Compound, Symmetry, Case, Functional, Remark, Result, measured
delafossite CuScO2, R-3m, at 6 GPa, PBE, doubtful, mean Fermi velocity ⟨vF⟩ 1.641 10⁵ m/s, -
rock salt strontium monoselenide, -, -, HSE06@PBE, -, computed bandgap 3.08 eV, "band gap = 3.81 eV (NaCl type, single crystal, 2 K, indirect, X conduction band to Γ valence band)"
C15 ZrMo2, -, -0.8% equibiaxial strain in (001), PBEsol, -, softest optical mode frequency at q = 0 (negative if unstable) 169.4 cm-1, -
Li2SnPbI6, "P4/m, no. 83", -, PBEsol, -, computed bandgap 1.07 eV, -